| Formula | Method | Result | measured |
|---|---|---|---|
| In0.6875Ga0.3125As–In0.375Ga0.625As0.75Sb0.25 heterointerface (substrate: In0.625Al0.375As(001)) | HSE06 + SOC | electron barrier from the first layer into the second 0.209 eV; hole barrier from the first layer into the second -0.240 eV; calculated first layer's gap 0.464 eV; calculated second layer's gap 0.434 eV | - |
| In0.75Ga0.25As–AlAs0.75Sb0.25 heterointerface (substrate: In0.25Al0.75As(001)) | HSE06 + SOC | electron barrier from the first layer into the second 0.815 eV; hole barrier from the first layer into the second 0.330 eV; calculated first layer's gap 0.468 eV; calculated second layer's gap 1.61 eV | - |
| Al0.6875Ga0.3125N–Al0.9375Ga0.0625N heterointerface (substrate: Al0.5Ga0.5N(10−10)) | HSE06 + SOC | electron barrier from the first layer into the second 0.355 eV; calculated first layer's gap 4.64 eV; calculated second layer's gap 5.28 eV | - |
| Al0.0625Ga0.9375As0.5Sb0.5–In0.25Al0.5625Ga0.1875As0.4375Sb0.5625 heterointerface (substrate: InP(001)) | HSE06 + SOC | electron barrier from the first layer into the second 0.361 eV; hole barrier from the first layer into the second 0.0752 eV; calculated first layer's gap 0.824 eV; calculated second layer's gap 1.26 eV | - |
| Si/Si0.9375Sn0.0625 on Si0.75Ge0.25(001) | HSE06 + SOC | electron barrier from the first layer into the second 0.139 eV; hole barrier from the first layer into the second -0.133 eV; calculated first layer's gap 0.961 eV; calculated second layer's gap 0.967 eV | - |
| In0.25Ga0.75As0.3125Sb0.6875–AlAs0.125Sb0.875 heterointerface (substrate: InAs(001)) | HSE06 + SOC | electron barrier from the first layer into the second 0.773 eV; hole barrier from the first layer into the second 0.387 eV; calculated first layer's gap 0.336 eV; calculated second layer's gap 1.50 eV | - |
| In0.8125Ga0.1875As–GaAs0.5625Sb0.4375 heterointerface (substrate: InP(001)) | HSE06 + SOC | electron barrier from the first layer into the second 0.528 eV; hole barrier from the first layer into the second -0.259 eV; calculated first layer's gap 0.421 eV; calculated second layer's gap 0.690 eV | - |
| In0.5Ga0.5As–In0.0625Ga0.9375As0.5625Sb0.4375 heterointerface (substrate: InP(001)) | HSE06 + SOC | electron barrier from the first layer into the second 0.362 eV; hole barrier from the first layer into the second -0.365 eV; calculated first layer's gap 0.652 eV; calculated second layer's gap 0.648 eV | - |
| In0.3125Ga0.6875Sb/In0.4375Al0.5Ga0.0625Sb on In0.125Al0.875Sb(001) | HSE06 + SOC | electron barrier from the first layer into the second 0.560 eV; hole barrier from the first layer into the second 0.191 eV; calculated first layer's gap 0.299 eV; calculated second layer's gap 1.05 eV | - |
| GaAs0.8125P0.1875–AlP heterointerface (substrate: AlP(110)) | HSE06 + SOC | electron barrier from the first layer into the second -0.433 eV; hole barrier from the first layer into the second 1.25 eV; calculated first layer's gap 1.43 eV; calculated second layer's gap 2.25 eV | - |
| Zn0.6875Cd0.3125Se–Cd0.8125Mg0.1875S heterointerface (substrate: CdS0.8125Se0.1875(001)) | HSE06 + SOC | electron barrier from the first layer into the second -0.132 eV; hole barrier from the first layer into the second 0.744 eV; calculated first layer's gap 1.80 eV; calculated second layer's gap 2.41 eV | - |
| InAs–AlSb heterointerface (substrate: In0.875Al0.125As(110)) | HSE06 + SOC | electron barrier from the first layer into the second 1.15 eV; hole barrier from the first layer into the second -0.299 eV; calculated first layer's gap 0.333 eV; calculated second layer's gap 1.18 eV | the interface of AlSb with InAs: conduction band offset 1.35 eV (AlSb's edge is the higher, InAs Gamma minimum to AlSb X minima), valence band offset 0.13 eV (in size) |